Simulation summary

Formula	System	Method	Remark	Minimum non-bonding separation of adsorbate N from surface O [Å]	Maximum adsorption-induced N–N bond length change [Å]
N2 adsorbed on β-Si3N4(0001) with 6.0 OH and 6.0 NH per nm²	coverage 0.67 per nm², intact	r2SCAN+rVV10	the surface is metastable, as it has a lower form	3.05	0.000